Simulation summary

We ran r²SCAN on HSE06 geometries on an O-on-C substitution neighboring Si on the C site (OC–SiC) in 4H-SiC (4H, charge state +1, S = 1/2, hexagonal and quasi-cubic C sites, approximately Cs symmetry) (remark: this charge is never the stable one) and found that its combined contribution of all carbon atoms to the net spin magnetisation is 0.19 electrons, its combined contribution of all oxygen atoms to the net spin magnetisation is 0.10 electrons and its combined contribution of all silicon atoms to the net spin magnetisation is 0.71 electrons.